{"formula": "RbCrGeS3", "sg": "P21/m", "xc": "r²SCAN", "volume [Å³ per atom]": 23.9}
{"formula": "Au3Ti4Zr2N3", "sg": "C2/c", "xc": "r²SCAN", "volume [Å³ per atom]": 14.2}